| formula | symmetry | method | result |
|---|---|---|---|
| RbMgNiCl6 | C2 | r²SCAN+U+rVV10 | average Bader volume of Rb 28.4 Å³; average Bader volume of Mg 5.4 Å³; average Bader volume of Ni 9.3 Å³; average Bader volume of Cl 30.3 Å³ |
| CsSbH2Br8 | P-1 | r²SCAN+rVV10 | average Bader volume of Cs 40.0 Å³; average Bader volume of Sb 15.0 Å³; average Bader volume of H 4.8 Å³; average Bader volume of Br 38.0 Å³ |
| Sr4Si23 | Pm-3n | r2SCAN meta-GGA | average Bader volume of Sr 19.9 Å³; average Bader volume of Si 20.0 Å³ |
| Ba2Zn3Sn | Fmmm | r2SCAN meta-GGA | average Bader volume of Ba 30.3 Å³; average Bader volume of Zn 26.8 Å³; average Bader volume of Sn 40.1 Å³ |
| AgSbSeS | P4/mmm | r2SCAN meta-GGA | average Bader volume of Ag 18.7 Å³; average Bader volume of Sb 21.6 Å³; average Bader volume of Se 25.2 Å³; average Bader volume of S 23.1 Å³ |
| Mg3Ag2Al7 | R-3m | r2SCAN meta-GGA | average Bader volume of Mg 7.3 Å³; average Bader volume of Ag 26.9 Å³; average Bader volume of Al 20.6 Å³ |
| ordered Sr0.25Ca0.75Ag | Pmm2 | r2SCAN meta-GGA | average Bader volume of Sr 22.1 Å³; average Bader volume of Ca 16.7 Å³; average Bader volume of Ag 38.0 Å³ |
| Mg6Pd5Bi | Immm | r2SCAN meta-GGA | average Bader volume of Mg 5.8 Å³; average Bader volume of Pd 27.7 Å³; average Bader volume of Bi 32.9 Å³ |
| K2ThTe3O12 | Pnma | r2SCAN meta-GGA | average Bader volume of K 20.4 Å³; average Bader volume of Th 16.7 Å³; average Bader volume of Te 8.6 Å³; average Bader volume of O 14.9 Å³ |
| CoSnO3 | R3c | r²SCAN+U | average Bader volume of Co 9.6 Å³; average Bader volume of Sn 10.0 Å³; average Bader volume of O 12.3 Å³ |
| Ba2CaB6O12 | R-3c | r2SCAN meta-GGA | average Bader volume of Ba 24.5 Å³; average Bader volume of Ca 12.3 Å³; average Bader volume of B 1.6 Å³; average Bader volume of O 16.0 Å³ |
| ordered CaMg0.8Zn0.2 | P4/mmm | r2SCAN meta-GGA | average Bader volume of Ca 17.8 Å³; average Bader volume of Mg 42.6 Å³; average Bader volume of Zn 38.9 Å³ |
| La2Pd3InSi4 | P-4m2 | r2SCAN meta-GGA | average Bader volume of La 21.2 Å³; average Bader volume of Pd 20.7 Å³; average Bader volume of In 19.3 Å³; average Bader volume of Si 17.0 Å³ |
| Sc3Ag3Au2 | P-62m | r2SCAN meta-GGA | average Bader volume of Sc 11.3 Å³; average Bader volume of Ag 23.5 Å³; average Bader volume of Au 26.2 Å³ |
| ordered Ba3Mg0.5Zn0.5 | I4/mmm | r2SCAN meta-GGA | average Bader volume of Ba 52.9 Å³; average Bader volume of Mg 50.3 Å³; average Bader volume of Zn 48.4 Å³ |
| LaYPd3 | Cmcm | r2SCAN meta-GGA | average Bader volume of La 22.0 Å³; average Bader volume of Y 15.9 Å³; average Bader volume of Pd 25.0 Å³ |
| BeZnSn2As4 | I-4 | r2SCAN meta-GGA | average Bader volume of Be 2.8 Å³; average Bader volume of Zn 15.8 Å³; average Bader volume of Sn 24.4 Å³; average Bader volume of As 30.6 Å³ |
| Hf2Rh5Al | Pbam | r2SCAN meta-GGA | average Bader volume of Hf 11.8 Å³; average Bader volume of Rh 18.2 Å³; average Bader volume of Al 6.1 Å³ |
| cubic SrNbO3 | - | r2SCAN meta-GGA | average Bader volume of Sr 16.6 Å³; average Bader volume of Nb 9.7 Å³; average Bader volume of O 13.2 Å³ |
| Sc2Cu2In | P4/mbm | r2SCAN meta-GGA | average Bader volume of Sc 11.6 Å³; average Bader volume of Cu 20.1 Å³; average Bader volume of In 26.1 Å³ |
| Cu(HSeO3)2 | P21/c | r²SCAN+U | average Bader volume of Cu 9.6 Å³; average Bader volume of H 1.6 Å³; average Bader volume of Se 15.7 Å³; average Bader volume of O 15.5 Å³ |
| Ag2BiTe3 | Cmcm | r²SCAN+rVV10 | average Bader volume of Ag 20.8 Å³; average Bader volume of Bi 25.6 Å³; average Bader volume of Te 32.7 Å³ |
| C13H15ClN2O | P2_1 | r²SCAN+rVV10 | average Bader volume of C 9.3 Å³; average Bader volume of H 6.0 Å³; average Bader volume of O 15.5 Å³; average Bader volume of N 13.0 Å³; average Bader volume of Cl 29.0 Å³ |
| SrIr12B6 | R-3m | r2SCAN meta-GGA | average Bader volume of Sr 17.1 Å³; average Bader volume of Ir 15.9 Å³; average Bader volume of B 6.6 Å³ |